Calculated properties

Q: What does optB88-vdW//r2SCAN+rVV10 give for the reaction N-H* + Hf(OiPr)4 → N-Hf(OiPr)3* + iPrOH (Hf(OiPr)4 = tetraisopropoxohafnium) at a full inhibitor layer of acetylacetone (enol) (bound by Hacac + NH2* → C5H7O2* + NH3; 3.4 per nm²), less one molecule per cell, on a-Si3N4 surface bearing 4.3 NH2 groups and 4.3 NH groups per nm² (1.16 nm² cell) (remark: not checked against measurements; from a constrained structure, not a true saddle; its edge-sharing tetrahedra may be unusually reactive; one patch of a glass that a learned potential made; the slab has a lower form)?
A: The TS energy relative to separated reactants is 1.21 eV and the increase in TS energy caused by the inhibitor, relative to the uninhibited surface, each at its best site is 2.48 eV.

Task: estimate the rev-vdW-DF2//r2SCAN+rVV10 result for the reaction HfI4 → HfI3* + I* at a full inhibitor layer of acetic acid (bound by AcOH → C2H3O2* + ½ H2; 7.6 per nm²) on clean Ru(0001) surface (1.57 nm² cell) (remark: not checked against measurements; from a constrained structure, not a true saddle; the inhibitors move aside, over an unknown barrier; the top may be a constrained point on the way into the layer).
Answer: TS energy relative to separated reactants 0.92 eV and increase in TS energy caused by the inhibitor, relative to the uninhibited surface, each at its best site 5.85 eV

Q: What does rev-vdW-DF2//r2SCAN+rVV10 give for the reaction O-H* + Ru(cymene)(chd) → O-Ru(chd)(cymene·H)* (Ru(cymene)(chd) = (1,3-cyclohexadiene)(p-cymene)ruthenium) at a full inhibitor layer of acetic acid (bound by AcOH + OH* → C2H3O2* + H2O; 3.4 per nm²) on amorphous SiO2 with 4.1×10¹⁴ OH/cm² (1.45 nm² cell) (remark: not checked against measurements; an unconfirmed saddle; one patch of a glass that a learned potential made; the slab has a lower form)?
A: The TS energy relative to separated reactants is 2.13 eV, the activation barrier from the adsorbed state is 2.90 eV and the increase in TS energy caused by the inhibitor, relative to the uninhibited surface, each at its best site is 1.87 eV.

Task: estimate the optB88-vdW//r2SCAN+rVV10 result for the reaction Hf(NEtMe)4 → C12H31HfN4* + H* (by C-H scission; Hf(NEtMe)4 = tetrakis(ethylmethylamido)hafnium) at a full inhibitor layer of butanethiol (bound by BuSH → C4H9* + S* + ½ H2; 2.7 per nm²), less one molecule per cell, on clean W(110) surface (1.48 nm² cell) (remark: not checked against measurements).
Answer: TS energy relative to separated reactants -0.89 eV, activation barrier from the adsorbed state 0.51 eV and increase in TS energy caused by the inhibitor, relative to the uninhibited surface, each at its best site 1.83 eV

Q: What does r2SCAN+rVV10 give for the reaction [C5H4N]* + Hf(OtBu)4 → OtBu* + [C5H4N]Hf(OtBu)3* (Hf(OtBu)4 = tetrakis(tert-butoxo)hafnium) at a full inhibitor layer of pyridine (bound by pyridine → C5H4N* + ½ H2; 4.7 per nm²) on bare Cu(111) (1.48 nm² cell) (remark: not checked against measurements; a surface atom is drawn up, over an unknown barrier; from a constrained structure, not a true saddle)?
A: The TS energy relative to separated reactants is 3.84 eV and the activation barrier from the adsorbed state is 4.72 eV.

Task: estimate the HSE06-D3(BJ)//r2SCAN+rVV10 result for the reaction [C2H5O]* + HfCp(NMe2)3 → NMe2* + [C2H5O]Hf(C5H5)(NMe2)2 (HfCp(NMe2)3 = (cyclopentadienyl)tris(dimethylamido)hafnium) at a full inhibitor layer of ethanol (bound by EtOH + OH* → C2H5O* + H2O; 5.9 per nm²), less one molecule per cell, on amorphous HfO2 with 6.7×10¹⁴ OH/cm² (1.19 nm² cell) (remark: not checked against measurements; a higher saddle may lie on the way; from a constrained structure, not a true saddle; one patch of a glass that a learned potential made; the constraint may raise the top).
Answer: TS energy relative to separated reactants 2.00 eV and activation barrier from the adsorbed state 3.01 eV

Task: estimate the r2SCAN+rVV10 result for the reaction Ru(EtCp)(dmpd) → Ru(EtCp)* + dmpd* (Ru(EtCp)(dmpd) = (2,4-dimethylpentadienyl)(ethylcyclopentadienyl)ruthenium) at a full inhibitor layer of acetic acid (bound by AcOH → C2H3O2* + ½ H2; 5.6 per nm²), less one molecule per cell, on clean (100)-oriented TiN surface (1.78 nm² cell) (remark: not checked against measurements; from a constrained structure, not a true saddle).
Answer: TS energy relative to separated reactants 2.08 eV, activation barrier from the adsorbed state 3.36 eV and increase in TS energy caused by the inhibitor, relative to the uninhibited surface, each at its best site 2.00 eV

Task: estimate the rev-vdW-DF2//r2SCAN+rVV10 result for the reaction MoCl5 → MoCl4* + Cl* at a full inhibitor layer of (dimethylamino)trimethylsilane (bound by SiMe3(NMe2) + H* → SiC3H9* + C2H7N; 3.4 per nm²) on amorphous TiO2 with 4.1×10¹⁴ OH/cm² (1.46 nm² cell) (remark: not checked against measurements; from a constrained structure, not a true saddle; one patch of a glass that a learned potential made; the top may be a constrained point on the way into the layer).
Answer: TS energy relative to separated reactants 0.28 eV and increase in TS energy caused by the inhibitor, relative to the uninhibited surface, each at its best site 1.38 eV

Task: estimate the optB88-vdW//r2SCAN+rVV10 result for the reaction O-H* + Hf(OtBu)4 → O-Hf(OtBu)3* + tBuOH (Hf(OtBu)4 = tetrakis(tert-butoxo)hafnium) on amorphous Al2O3 with 7.2 OH per nm² (2.22 nm² cell) (remark: r2SCAN+rVV10 missed its lab check on barriers; an approximate top, which may be no true saddle; one patch of a glass that a learned potential made; other bonds change too; the slab has a lower form).
Answer: TS energy relative to separated reactants -2.09 eV